Q: What does r2SCAN+rVV10 give for the band of the Hf-O stretch of OH bonded to Al and Hf (mixed with the Al-O stretch of OH bonded to Al and Hf; one mode per cell) at the reacting site after the step Hf-O-H* + AlMe3 → Hf-O-AlMe2* + CH4 (earlier: HfCl4 binds at O-H and loses Cl as HCl, then H2O replaces the grafted group's Cl with OH, releasing HCl (three times)) on alpha-cristobalite SiO₂ (101) surface carrying 4.9 × 10¹⁴ single silanols/cm² (1.6 nm² per periodic cell) (remark: such values missed their lab check in r2SCAN+rVV10; the product may have lower forms)?
A: The ν̃_harm is 520 cm-1.